First-principles data

Formula & Space group & System & Method & Theoretical band gap E$_{g}$ [eV] \\
\hline
intermetallic Nb$_{2}$Co$_{8}$NiGa & P3m1, #156 & - & PBEsol+DMFT & 0.0 \\
intermetallic ZrNb$_{2}$Mn & P4/mmm, #123 & +4.5% uniaxial strain parallel to [110] & AM05 & 0.0 \\
intermetallic La$_{3}$Cd$_{2}$Sn$_{4}$ & C2/m, #12 & - & optB88-vdW & 0.0 \\
Li$_{6}$PO$_{5}$I & F$\bar{4}$3m, #216 & (001) biaxial strain, ε = +3% & QSGW & 8.8 \\